Calculated properties

With DFT (r2SCAN), we obtain for trigonal Ca₃Fe₂O₉Pb in P-3m1 (fixed Ba₃Fe₂PbO₉ cell) a density of states within about 0.4 eV of the Fermi energy of 0.124 states/eV per atom, a spin polarization near E_F of 64.72 % and a highest spin magnetic moment among all atomic sites of 3.364 Bohr magnetons. Calculations on rhombohedral Al₂LiMg₃Zn₆ in R3m with hybrid DFT (HSE06) yield a density of states within about 0.4 eV of the Fermi energy of 0.256 states/eV per atom and a mixing energy relative to Mg₂Zn₃Al and Li₂Zn₃Al in the R-3m structure of -9.686 meV/atom. With PBEsol+SOC, we obtain for monoclinic ordered VSe₁.₂₅S₀.₇₅ in Cm a density of states within about 0.4 eV of the Fermi energy of 0.620 states/eV per atom, a highest spin magnetic moment among all atomic sites of 0.909 Bohr magnetons and a largest magnitude of the atomic orbital moment μ_L of 0.010 Bohr magnetons. Calculations on AlB2-type VB2 in P6/mmm with PBEsol+SOC yield a density of states within about 0.4 eV of the Fermi energy of 0.404 states/eV per atom. Calculations on orthorhombic CdCu₂Ti₆ in Fmmm with LDA (VWN) yield a density of states within about 0.4 eV of the Fermi energy of 1.015 states/eV per atom. Calculations on hexagonal MoN₆Nb₂Zr₃ in P-6m2 with SCAN+rVV10 yield a density of states within about 0.4 eV of the Fermi energy of 0.421 states/eV per atom. With SCAN, we obtain for NbAu4 in Fmmm a density of states within about 0.4 eV of the Fermi energy of 0.470 states/eV per atom. Calculations on BaSr3Cu4Sb4 in C2/m with MS-B86bl yield a density of states within about 0.4 eV of the Fermi energy of 0.204 states/eV per atom. With r2SCAN+D3(BJ), we obtain for rhombohedral S₂V in R-3m a density of states within about 0.4 eV of the Fermi energy of 0.526 states/eV per atom, a spin polarization near E_F of 55.09 %, a highest phonon frequency at q = 0 for the cell used in the calculation of 407.0 cm^-1 and a highest spin magnetic moment among all atomic sites of 1.013 Bohr magnetons. With BEEF-vdW, we obtain for monoclinic IrPtRh₂ in P2/m a density of states within about 0.4 eV of the Fermi energy of 1.523 states/eV per atom and a mixing energy relative to IrRh and PtRh in the R-3m structure of 29.15 meV/atom. With hybrid DFT (HSE06), we obtain for monoclinic Ag₂Au₄BaSrZn₄ in C2/m (pressurized to 6 GPa) a density of states within about 0.4 eV of the Fermi energy of 0.288 states/eV per atom. Calculations on rhombohedral CdMg₃Pd₆Si₂ in R3m with DFT-PBEsol yield a density of states within about 0.4 eV of the Fermi energy of 0.270 states/eV per atom, an arithmetic mean of the Voigt and Reuss shear moduli of 60.02 GPa, an isotropic Young's modulus in the Voigt–Reuss–Hill (VRH) scheme of 157.2 GPa, a highest phonon frequency at q = 0 for the cell used in the calculation of 430.6 cm^-1, a ν_VRH of 0.309 and a longitudinal sound velocity v_l (polycrystalline) of 5.314 km/s. With DFT (r2SCAN), we obtain for MgTaPt2 in P4/mmm a density of states within about 0.4 eV of the Fermi energy of 0.380 states/eV per atom. With HSE06+D3(BJ), we obtain for rhombohedral Ni₂PtSe₆ in R-3 a density of states within about 0.4 eV of the Fermi energy of 0.301 states/eV per atom, a highest phonon frequency at q = 0 for the cell used in the calculation of 298.9 cm^-1 and a mixing energy relative to NiSe₂ and PtSe₂ in the P-3m1 structure of 8.149 meV/atom. With DFT (r2SCAN), we obtain for L12 PtPd3 in Pm-3m a density of states within about 0.4 eV of the Fermi energy of 1.573 states/eV per atom. Calculations on orthorhombic Ga₂YZn₂ in Fmmm with r2SCAN+rVV10 yield a density of states within about 0.4 eV of the Fermi energy of 0.232 states/eV per atom. With TASK, we obtain for trigonal Mo₂O₈W in P-3m1 a density of states within about 0.4 eV of the Fermi energy of 0.260 states/eV per atom. Calculations on hexagonal AgAl₆Au₃Sr₂ in P-6m2 with DFT (r2SCAN) yield a density of states within about 0.4 eV of the Fermi energy of 0.301 states/eV per atom, a highest phonon frequency at q = 0 for the cell used in the calculation of 361.4 cm^-1 and a mixing energy relative to SrAg₂Al₃ and SrAu₂Al₃ in the P6/mmm structure of -1.414 meV/atom. With hybrid DFT (HSE06), we obtain for LaCoAgSi2 in F222 a density of states within about 0.4 eV of the Fermi energy of 0.253 states/eV per atom, a spin polarization near E_F of -3.97 %, a highest phonon frequency at q = 0 for the cell used in the calculation of 394.0 cm^-1, a highest spin magnetic moment among all atomic sites of 1.950 Bohr magnetons and a mixing energy relative to LaAg₂Si₂ and LaCo₂Si₂ in the I4/mmm structure of -49.53 meV/atom. Calculations on orthorhombic Au₂Cu₂In₂PdPt in C222 with hybrid DFT (HSE06) yield a density of states within about 0.4 eV of the Fermi energy of 0.282 states/eV per atom. With DFT-PBEsol, we obtain for Ga2PN in P4/mmm a density of states within about 0.4 eV of the Fermi energy of 0.391 states/eV per atom and a highest phonon frequency at q = 0 for the cell used in the calculation of 401.9 cm^-1. With TM, we obtain for MnFeSi4 in P4/mmm a density of states within about 0.4 eV of the Fermi energy of 0.449 states/eV per atom, a spin polarization near E_F of -29.16 % and a highest spin magnetic moment among all atomic sites of 0.589 Bohr magnetons. With HSE12s, we obtain for tetragonal AlPd₃ in P4/mbm a density of states within about 0.4 eV of the Fermi energy of 0.303 states/eV per atom. Calculations on SnSiC2 in Cm with DFT-PBEsol yield a density of states within about 0.4 eV of the Fermi energy of 0.068 states/eV per atom, a highest phonon frequency at q = 0 for the cell used in the calculation of 989.9 cm^-1 and a mixing energy relative to SiC and SnC in the Imm2 structure of 83.67 meV/atom.